Calculated properties

bare TiN(100), reaction Ru(tmm)(CO)3 → Ru(tmm)(CO)2* + CO* (Ru(tmm)(CO)3 = tricarbonyl(trimethylenemethane)ruthenium) at a full inhibitor layer of butanoic acid (bound by nPrCOOH → C4H7O2* + ½ H2; 5.6 per nm²), less one molecule per cell,, 1.78 nm² cell, gas at 10 Pa / transition-state theory on rev-vdW-DF2//r2SCAN+rVV10 (remark: not checked against measurements; a higher saddle may lie on the way; from a constrained structure, not a true saddle; with estimated vibrations) / log10 of the reaction probability per collision (250 °C): -30.7
OH-terminated amorphous HfO2 (6.7 OH nm⁻²), reaction O-H* + MoCl5 → O-MoCl4* + HCl at a full inhibitor layer of acetylacetone (enol) (bound by Hacac + OH* → C5H7O2* + H2O; 3.3 per nm²), 1.19 nm² cell, gas at 10 Pa / transition-state theory on rev-vdW-DF2//r2SCAN+rVV10 (remark: not checked against measurements; from a constrained structure, not a true saddle; one patch of a glass that a learned potential made; with estimated vibrations) / log10 of the reaction probability per collision (400 °C): -8.2
amorphous Al2O3 surface with 7.2 F atoms per nm², reaction Mo(PhEt)2 → Mo(PhEt)* + PhEt (Mo(PhEt)2 = bis(ethylbenzene)molybdenum), 2.22 nm² cell, gas at 10 Pa / transition-state theory on r2SCAN+rVV10 (remark: this method missed its lab check on sticking probabilities; a higher saddle may lie on the way; a lower path may exist; a structure isn't fully relaxed; one patch of a glass that a learned potential made; the saddle covers only part of the step; the slab has a lower form) / log10 of the reaction probability per collision (250 °C): -16.1
bare W(110), reaction Hf(MeCp)2Me2 → C14H19Hf* + H* (by C-H scission; Hf(MeCp)2Me2 = dimethylbis(methylcyclopentadienyl)hafnium) at a full inhibitor layer of acetic acid (bound by AcOH → C2H3O2* + ½ H2; 7.4 per nm²), less one molecule per cell,, 1.48 nm² cell, gas at 10 Pa / transition-state theory on optB88-vdW//r2SCAN+rVV10 (remark: not checked against measurements; with estimated vibrations) / log10 of the reaction probability per collision (250 °C): -24.3